Computed values

According to PBEsol on HSE06 geometries, the point defect Mg_Ga in wurtzite GaN in No. 186 (charge 0, spin 1/2, about C1 symmetry, nucleus: Ga with 4 N at 1.94 to 1.95 Å, 4.85 Å from the atom with the most spin) (remark: may not be the lowest state of this charge; the cell is far too small for this state; not a gapped ground state in this method; the isotropic part lacks core polarization) has an isotropic ⁶⁹Ga hyperfine coupling a of -12.1 MHz and an axial ⁶⁹Ga hyperfine coupling b (A∥ = a + 2b) of 0.65 MHz.